First-principles data

Sn2Te2Se in No. 62 was studied in r²SCAN+rVV10, where its shear modulus equals 14 GPa and its Young's modulus E equals 35 GPa. Within r²SCAN+rVV10, the RbSn3Te4(221) surface in No. 65 is found to have an E_surf of 0.25 J/m^2. pyrochlore La2Ti2O7 was studied in r2SCAN, where its net spin moment equals 0.00 Bohr magnetons per atom. The (0001) surface of NbSeS in P-3m1 (another cut) was studied in r²SCAN+rVV10, where its E_surf equals 0.21 J/m^2. Within HSE06, A-type La2O3 is found to have a computed energy gap of 5.29 eV. In experiments on La2O3 (P-3m1), the band gap is 6.0 eV (approximate). Within r²SCAN+U+rVV10, PdV2O6 in No. 136 is found to have a bulk modulus B_0 of 255 GPa. Within band alignment (HSE06, as a correction to r²SCAN+rVV10), the ZnAlSbTe(11-20) surface in No. 160 (against: water) is found to have a band-edge margin for hydrogen production at pH 7 with the HSE06 hybrid functional of 0.79 eV, an E(O₂/H₂O) − E_V (HSE06, pH 7) of -0.06 eV and a HSE06 limiting driving force for water splitting at pH 7 on the most stable surface of -0.06 eV. Neutral V_O in Bi4MnFe3O12 in No. 1 (in the oxygen-rich limit) was studied in r2SCAN, where its ΔE_f equals 3.27 eV.